DFT results

compound  system  theory  remark  result
decomposition of surface-bound AlCl3 to surface-bound AlCl2 and chlorine adatom on Ru(0001)  -  RPBE//rev-vdW-DF2  it probably has a faster way to split; no saddle, as the path falls straight to the products  E_max(proposed path) − E(adsorbed reactant) 0.02 eV; E_max(proposed path) − E(gas-phase reactant) -1.14 eV
amorphous InGaZnO4  O atom (bonded to 1 Ga and 2 Zn; 2.53 Å from the defect) at interstitial H (charge -1; as H on metal; nearest metals Ga at 1.5 Å, Zn at 2.3 Å, Ga at 2.5 Å, Ga at 2.9 Å and Zn at 3.0 Å)  DFT (r2SCAN)  not checked against measurements; a learned potential made the glass; the structure isn't a minimum in HSE06; usually not the lowest form at this charge; without the cell's charged background, about 0.2 eV higher per unit of positive charge; with the core hole its sign may differ  initial-state O 1s binding energy relative to the average for oxygen in the defect-free film -0.34 eV; initial-state chemical shift of the O 1s XPS binding energy from the same atom's defect-free value -0.14 eV
hydroxylated α-cristobalite SiO2(101) (single silanols, 4.9 OH/nm²)  C atom (in C2H5Cl3Mo; bonded to 3 H and C) of the adsorbed product of the step O-MoCl4* + BEt3 → O-MoEtCl3* + BEt2Cl (earlier: MoCl5 binds at O-H and loses Cl as HCl), adsorbate coverage of 0.61 per nm²  HSE06 ΔSCF on r²SCAN+rVV10 geometries  not checked against measurements; the product may have lower forms  core-level C 1s binding-energy shift (relative to C bonded to 3 H and C in gaseous BEt3) 0.25 eV
rhombohedral barium titanate  gallium-on-titanium substitution (Ga_Ti), chemical potentials referenced to the elemental phases  rev-vdW-DF2 with HSE06 band edges  not checked against measurements  E_form (EF at midgap) 4.91 eV; energetically most favorable charge state, Fermi level halfway between VBM and CBM -1 e
rock-salt magnesium oxide  bismuth-on-magnesium substitution (Bi_Mg)  DD-RSH-CAM  -  highest stable charge state 3 e; lowest stable charge state q -1 e
amorphous phase of In-Ga-Zn-O with 2:2:1 cation stoichiometry  In atom (bonded to 6 O at 2.15 to 2.48 Å), defect-free, melt-quenched sample 7  LAK on r²SCAN geometries  such values missed their lab check, which had only other elements; a learned potential made the glass; the sign means little, as η is near 1  ¹¹⁵In C_Q -176 MHz
hexagonal gallium nitride  vacancy on the nitrogen sublattice (V_N), charge +2, spin 1/2, about C3v symmetry, nucleus: N with 4 Ga at 1.88 to 2.00 Å, 3.3 Å from the atom with the most spin, mean of 3 alike  DD-PBE0 on HSE06 geometries  this charge is never the stable one  isotropic part of the nitrogen-14 hyperfine tensor 3.06 MHz; ¹⁴N anisotropic hyperfine constant b (A∥ = a + 2b) 1.12 MHz; ¹⁴N quadrupole coupling constant e²qQ/h 0.63 MHz; site spin magnetisation (Voronoi-cell integration) 0.021 electrons
α-In2Se3 monolayer  at +4% biaxial strain, uniform polarization reversal at fixed lattice, starting with the fourfold metal below and sixfold above, s is the path length over all atoms  r²SCAN+rVV10  not checked against measurements  height of the middle anion above the metals' mean at s = 2.16 Å 0.09 Å; height of the middle anion above the metals' mean at s = 2.46 Å 0.00 Å
CH3C/Ti5Si3(0001), Si/Ti-terminated surface  cell cross-section 1.44 nm^2  r²SCAN+rVV10//rev-vdW-DF2  not checked against measurements; run without spin, with rev-vdW-DF2's change with spin added; the program warned about an electronic state  E_f per adsorbate at 0.7 nm⁻² (average, referenced to CH4(g) and H2(g)) 0.83 eV; E_f per adsorbate at 2.8 nm⁻² (average, referenced to CH4(g) and H2(g)) 1.09 eV; E_f per adsorbate at 5.6 nm⁻² (average, referenced to CH4(g) and H2(g)) 1.52 eV; E_f per adsorbate at 6.9 nm⁻² (average, referenced to CH4(g) and H2(g)) 1.69 eV; E_f per adsorbate at 8.3 nm⁻² (average, referenced to CH4(g) and H2(g)) 1.84 eV; E_f per adsorbate at 9.0 nm⁻² (average, referenced to CH4(g) and H2(g)) 2.00 eV
the reaction CHC* → CH* + C* on Ni/Si-terminated NiSi(111)  -  rev-vdW-DF2  not checked against measurements; the surface itself rearranges  reaction energy with each species adsorbed separately -0.10 eV
clean wurtzite ZnO(10-10) surface  reaction MoO2Cl* → MoO2* + Cl* (further dissociation; following MoO2Cl2 → MoO2Cl* + Cl*; the grafted Mo is bonded to two O of the surface), periodic surface cell, 1.34 nm²  transition-state theory on ωB97M-V//r²SCAN+rVV10  not checked against measurements  decadic logarithm of the kinetic constant for passing over the barrier, k in s⁻¹, at 100 °C 6.9; decadic logarithm of the kinetic constant for passing over the barrier, k in s⁻¹, at 200 °C 8.2; decadic logarithm of the kinetic constant for passing over the barrier, k in s⁻¹, at 300 °C 9.1; decadic logarithm of the kinetic constant for passing over the barrier, k in s⁻¹, at 400 °C 9.7
AlHMe2 adsorbed on bare cubic TaN(100), distorted  intact molecule, surface coverage 0.65 nm^-2  vdW-DF2  the thin slab distorts; the surface is metastable, as it has a lower form  shortest H-Ta bond length between adsorbate and surface 1.94 angstrom
oxygen interstitial (O_i) in amorphous Ga-Zn oxide with Ga:Zn = 1:2  where, in charge state 0, a peroxide bond joins an O lying 1.89 Å from Ga and 2.03 Å from Zn to an O lying 2.05, 2.23 and 2.24 Å from three Zn atoms, EF at the conduction band bottom, referenced to half the energy of O2  DFT (r2SCAN)  a learned potential made the glass; not checked against measurements, and a related check on crystals missed; one site in one model  formation energy of the defect in the 0 charge state 0.47 eV; formation energy of the defect in the -2 charge state -1.78 eV
polar Pca2₁ phase of HfO2 with 6.25 cat.% Ba and 6.25 cat.% Mo  σ = 0, Hf28Ba2Mo2O64 SQS (one configuration), monodomain, direction 1 = longest axis, direction 3 = +P defined from the fluorite structure  DFT (r2SCAN)  not checked against measurements; uncertain, as one strain is very soft  d33 -5.2 pm/V; d31 -21.5 pm/V; d32 0.4 pm/V; d15 -11.5 pm/V; d24 13.9 pm/V
4H-silicon carbide  interstitial nickel (Ni_i)  hybrid DFT (HSE06)  a lower state may be missing; this method missed its lab check on levels  zero-phonon line (ZPL) for electron capture at q = +1 2.46 eV; lattice reorganization energy λ (e⁻ capture, initial q = +1) 0.39 eV; average phonon energy for electron capture in charge state +1 91 meV; S (Huang–Rhys, lower bound) for e⁻ capture at q = +1 4.3; configuration-coordinate crossing-point barrier for electron capture by the +1 charge state 2.73 eV; emission peak energy for radiative electron capture in charge state +1 2.07 eV
gaseous SiMe2Br2  name: dibromodimethylsilane  ωB97M-V//ωB97X-D3(BJ)  -  proportion of Si 3p character in the extra electron's orbital in the optimised anion structure 37 %; proportion of Br 4p character in the extra electron's orbital in the optimised anion structure 31 %; proportion of Si 3s character in the extra electron's orbital in the optimised anion structure 20 %; root-mean-square radius of the excess electron's orbital at the optimized anion geometry 2.2 angstrom